Calculated properties

Calculations on a single vacancy next to a hydrogen interstitial defect in diamond-cubic Ge (Fd-3m) (at the measured lattice, charge -2, spin 1/2, about Cs symmetry, nucleus: Ge with 4 Ge at 2.46 to 2.54 Å, 2.54 Å from the atom with the most spin, mean of 2 alike) with DD-PBE0 on HSE06 geometries (remark: probably depends on the cell's size; sensitive to the k-mesh; the isotropic part lacks core polarization) yield an isotropic ⁷³Ge hyperfine constant of -21.5 MHz and an anisotropic ⁷³Ge hyperfine coupling constant b (A∥ = a + 2b) of -2.93 MHz.